Ru(0001)-p(2×2)-O (θ = 1/4, hcp sites), surface Ru atom (bonded to H and 9 Ru, and to C of the adsorbate; 1.1 Å below the adsorbate-free surface's top heavy atom) beside intact adsorbed CoCp2, coverage = 0.99/nm2 | r²SCAN+rVV10 | r(Ru-H): 1.82 Å | minimum Ru–Ru bond length: 2.61 Å | longest Ru–Ru bond: 2.73 Å | Ru–C(ads) bond length: 2.22 Å
bare RuAl(110) surface, surface Ru atom (bonded to H, 6 Al and 4 Ru, and to Si of the adsorbate; 0.1 Å above the adsorbate-free surface's top heavy atom) beside reacted SiH2 (split into SiH (on Ru) and H (on Ru)), coverage = 1.00/nm2 | r²SCAN+rVV10 (remark: other products may be lower) | r(Ru-H): 1.75 Å | smallest bonded Ru–Al distance: 2.58 Å | longest Ru–Al bond: 2.68 Å | minimum Ru–Ru bond length: 2.89 Å | longest Ru–Ru bond: 3.09 Å | Ru–Si(ads) bond length: 2.27 Å